Task: estimate the r²SCAN result for rhombohedral SrMnF₆ (R3̄m).
Answer: average volume per atom 12.4 Å³/atom

Q: What does PBEsol give for the (112̄0) surface plane of rhombohedral CrB₂ (R3̄m) (7.2 Å slab)?
A: The work function φ is 5.10 eV.
Measurements on CrB2 (hexagonal, P6/mmm) find a work function of 3.4 eV.

Q: What does r2SCAN+rVV10 give for orthorhombic Ti₂CoNiGe₂ (Pmc2₁)?
A: The average volume per atom is 13.5 Å³/atom.

Q: What does r²SCAN give for a neutral vacancy on the H sublattice (site 2 of 2) in monoclinic K₄H₂ClBr (P2/m) (32-site supercell)?
A: The cell spin magnetic moment is 1 Bohr magnetons and the highest spin magnetic moment among all atomic sites is 0.024 Bohr magnetons.

Q: What does r²SCAN give for tetragonal ZrCoCu₂ (I4/mmm)?
A: The elastic stiffness coefficient c13 is 127.5 GPa, the elastic stiffness coefficient c33 is 221.3 GPa, the elastic stiffness coefficient c44 is 81.29 GPa, the polycrystalline Poisson's ratio ν (Hill average) is 0.368, the polycrystalline longitudinal sound velocity is 5.129 km s⁻¹ and the transverse acoustic velocity v_T in polycrystalline form is 2.341 km s⁻¹.

Q: What does WC give for tetragonal Rb₂RuCl₅Br (I4mm) (remark: doubtful: it includes the strain energy of another functional's geometry)?
A: The enthalpy of formation is -1.42 eV/atom.

Task: estimate the optB88-vdW result for a Hf substitutional on Ti in tetragonal ZrTi₂TaGe₂ (P4mm) (1 out of 8).
Answer: electronic density of states near the Fermi level (within about 0.4 eV) 0.710 states/eV per atom

Task: estimate the HSE06 result for the (001) surface plane of orthorhombic TaPd₃ (Pmmn) (14.5 Å slab).
Answer: work function φ 4.77 eV

Task: estimate the PBEsol result for a Ni substitutional on Sc in scheelite ScVO₄ (1 out of 10) (remark: doubtful).
Answer: ΔE_sub 9.03 eV

Task: estimate the LDA result for a nanosheet of orthorhombic SnTeS₄ (Pmn2₁) (thickness of 3 layers).
Answer: average electron effective mass 0.46 m_e

Q: What does r²SCAN give for hexagonal Mg₂Cu₃Ga (P6₃/mmc)?
A: The a-axis lattice constant is 5.053 Å and the lattice parameter c is 7.871 Å.

Q: What does r2SCAN+rVV10 give for Re substituting for Bi in skippenite (Bi2Se2Te) (R-3m) (1 in 14)?
A: The a-axis lattice constant is 4.214 Å, the lattice parameter c is 29.48 Å, the average bond length at the dopant site (6 nearest neighbors) is 2.667 Å and the per-atom volume change ΔV/V_0 is -2.144 %.

Task: estimate the AM05 result for an Ag substitutional on Au in L12-ordered Au₃Cu (1 out of 24).
Answer: electronic density of states near the Fermi level (within about 0.4 eV) 0.293 states/eV per atom

Task: estimate the LDA result for a neutral Mg-on-Mn antisite (site 1 of 2) in triclinic MgMn₂P₂O₈F₂ (P1) (30-atom cell, chemical potentials of the pure elements) (remark: doubtful: it includes the strain energy of another functional's geometry).
Answer: energy of formation -3.15 eV

Task: estimate the BEEF-vdW result for rhombohedral CaMnC₂O₆ (R3̄).
Answer: calculated largest energy gap near the Fermi level 2.503 eV and calculated E_gap (HOMO-LUMO) 2.503 eV

Task: estimate the r2SCAN-L result for a neutral Hf vacancy (site 2 of 3) in Hf5ZrC2N4 (P-3m1) (36-atom cell, from the pure elements) (remark: doubtful: it includes the strain energy of another functional's geometry).
Answer: energy of formation 1.60 eV

Task: estimate the r²SCAN result for the (010) surface of AgGeSiP3 (Cm) (3.8 Å film).
Answer: conduction band minimum below the vacuum level 4.41 eV

Task: estimate the r²SCAN result for the (110) surface plane of tetragonal MoP (I4₁md) (4.5 Å slab).
Answer: mean NN distance 2.405 Å, slab thickness between the outermost nuclei 3.617 Å and minimum distance between any two atoms 2.364 Å

Task: estimate the GAM result for a neutral vacancy on the Co sublattice (14-fold site) in tetragonal RuCo₂Ni₃Al₆ (I4mm) (24-site supercell).
Answer: electronic density of states near the Fermi level (within about 0.4 eV) 0.454 states/eV per atom, spin polarization around the Fermi energy -9.40 %, cell spin magnetic moment 2.526 Bohr magnetons and highest spin magnetic moment among all atomic sites 0.916 Bohr magnetons

Task: estimate the r²SCAN result for monoclinic Ga₂Al₃BAs₆ (Cm).
Answer: calculated largest energy gap near the Fermi level 0.828 eV and calculated E_gap (HOMO-LUMO) 0.828 eV

Task: estimate the r2SCAN+D4 result for the (010) surface plane of monoclinic InGa₃AlP₅ (Cm) (7.8 Å slab).
Answer: E_surf 0.99 J/m2

Task: estimate the HISS result for monoclinic Sc₄Rh₈Zn₂InGe (C2/m) (remark: doubtful: it includes the strain energy of another functional's geometry).
Answer: energy of mixing ΔE_mix (reference states: Sc₂Rh₄ZnIn and Sc₂Rh₄ZnGe, both in space group R3̄m) -5.125 meV/atom

Q: What does PBEsol give for hexagonal TiNbAlN (P6̄m2)?
A: The electronic density of states near the Fermi level (within about 0.4 eV) is 0.445 states/eV per atom.

Q: What does r²SCAN give for a Si substitutional on As in triclinic Cu₃As₂O₈ (P1̄) (1 out of 4) (remark: not the ground state; doubtful: two programs disagree under PBEsol)?
A: The cell spin magnetic moment is 5 Bohr magnetons.

Q: What does r²SCAN give for a neutral In-on-Al antisite in tetragonal InGa₂AlSb₄ (I4̄2m) (32-atom cell, chemical potentials of the pure elements)?
A: The energy of formation is 0.18 eV.

Task: estimate the MACE-MPA-0 (machine-learned potential) result for W at a substitutional site in face-centered cubic Pd (1 out of 27).
Answer: ΔE_sub -1.11 eV

Task: estimate the r²SCAN result for Sc substituting for Yb in YbHg2 (P6/mmm) (1 in 12).
Answer: ΔE_sub 0.65 eV

Task: estimate the HSE06 result for the (100) surface of TlHF2 (I4/mcm) (11.7 Å film).
Answer: slab thickness between the outermost nuclei 10.16 Å and minimum distance between any two atoms 1.017 Å

Task: estimate the r2SCAN+SOC result for Zn substituting for Cu in CaY2Cu (P4/mmm) (1 in 8) (remark: doubtful: it includes the strain energy of another functional's geometry).
Answer: ΔE_sub -0.28 eV

Task: estimate the LDA result for the (110) surface plane of chalcopyrite CdSnSb₂ (13.8 Å slab) (remark: doubtful: it includes the strain energy of another functional's geometry).
Answer: E_surf 0.59 J/m2

Task: estimate the PBEsol+DMFT result for Fe5Co3 (P4/mmm).
Answer: maximum dynamically screened moment of a d shell in the paramagnetic state 2.159 Bohr magnetons and largest instantaneous d-shell magnetic moment 2.530 Bohr magnetons

Task: estimate the HSE06 result for an As substitutional on Se (site 2 of 7) in monoclinic Be₃Cd₂Zn₂Se₇ (Cm) (1 out of 21) (remark: doubtful: it includes the strain energy of another functional's geometry).
Answer: ΔE_sub 2.63 eV